Simulation summary

crystal; system; functional; remark; lower limit of log10 of the uptake-rate ratio Cu(111)/SiO₂ at 150 °C; lower limit of log10 of the uptake-rate ratio Cu(111)/SiO₂ at 250 °C; lower limit of log10 of the uptake-rate ratio Cu(111)/SiO₂ at 350 °C; maximum log10 ratio of uptake rates, Cu(111) over SiO₂, at 150 °C (upper bound); maximum log10 ratio of uptake rates, Cu(111) over SiO₂, at 250 °C (upper bound); maximum log10 ratio of uptake rates, Cu(111) over SiO₂, at 350 °C (upper bound)
clean copper (111) versus OH-terminated amorphous SiO₂ (4.1 OH/nm²); "initial uptake of methoxo(methyl)bis(methylcyclopentadienyl)hafnium after the inhibitor aniline (100 Pa; a full layer wherever it stays), p_precursor = 10 Pa"; transition-state theory on rev-vdW-DF2//r²SCAN+rVV10 (no better than guessing on published processes); "this method missed its lab check on sticking probabilities; first steps on ideal surfaces, not a film's selectivity; one patch of a glass that a learned potential made; the limits are for a further step that takes 1 s or no time; the reference surface relaxed to a lower form; the slab has a lower form; this approach missed its lab check on selectivity; uptake on Cu(111) may be too low"; -11.7; -10.0; -8.3; -3.4; -3.3; -2.7